Computed values

## orthorhombic Cr3 Fe10 V1 (space group Amm2)
MACE-MPA-0 (machine-learned potential) results
v_t (polycrystal): 3.411 km s⁻¹
Debye temperature from elastic constants: 495.2 K

## tetragonal As1 Cr6 N2 P1 (space group I-42m)
r²SCAN results
remark: doubtful
v_t (polycrystal): 3.561 km s⁻¹
Debye temperature from elastic constants: 531.3 K

## triclinic K3 Pd4 Rb5 S4 Se4 (space group P1)
MACE-MPA-0+D3(BJ) (machine-learned potential) results
v_t (polycrystal): 1.817 km s⁻¹
Debye temperature from elastic constants: 202.7 K

## Cr2Pd5Pt (space group I4/mmm)
MACE-MPA-0 (machine-learned potential) results
remark: not the ground state
v_t (polycrystal): 2.636 km s⁻¹
Debye temperature from elastic constants: 354.7 K

## monoclinic In1 P1 Rb1 (space group C2/m)
PBEsol results
v_t (polycrystal): 2.068 km s⁻¹
Debye temperature from elastic constants: 224.1 K

## orthorhombic Al6 Nb2 Rh3 W1 (space group Cmmm)
r²SCAN results
v_t (polycrystal): 3.371 km s⁻¹
Debye temperature from elastic constants: 457.5 K

## orthorhombic Co1 Fe10 Mn2 Ni1 Pt2 (space group Imm2)
PET-OMat-S (machine-learned potential) results
v_t (polycrystal): 2.630 km s⁻¹
Debye temperature from elastic constants: 377.1 K

## cubic Cu4 Pb7 Sn1 (space group P-43m)
PET-OMat-S (machine-learned potential) results
v_t (polycrystal): 1.117 km s⁻¹
Debye temperature from elastic constants: 127.4 K

## orthorhombic Ag3 Cu1 Si4 Zr2 (space group C222)
PET-OMAD-S (machine-learned potential) results
v_t (polycrystal): 2.534 km s⁻¹
Debye temperature from elastic constants: 336.8 K

## Ti2MoWCo6Pt6 (space group I-42m)
MACE-MPA-0 (machine-learned potential) results
v_t (polycrystal): 2.674 km s⁻¹
Debye temperature from elastic constants: 370.1 K

## monoclinic Ag2 S1 Te3 Y2 (space group Cm)
r²SCAN results
v_t (polycrystal): 1.982 km s⁻¹
Debye temperature from elastic constants: 217.7 K

## monoclinic Cd3 Se2 Te2 Zn1 (space group C2)
PBEsol results
v_t (polycrystal): 1.726 km s⁻¹
Debye temperature from elastic constants: 187.5 K